DFT results

AsClMg2 (R3m, No. 160), +2.25% [0001] uniaxial strain
functional: HSEsol
calculated band gap: 0.54 eV

InGa2As3 (Imm2), +1% biaxial strain in the (010) plane, other dimensions held
functional: HSEsol
calculated band gap: 0.68 eV

BaSnHf2O6 (barium tin hafnium oxide) (Pmm2, No. 25)
functional: GLLB-SC
calculated band gap: 5.15 eV

TaMoS4 (tantalum molybdenum sulfide) (P-6m2, No. 187)
functional: r2SCAN
calculated band gap: 0.00 eV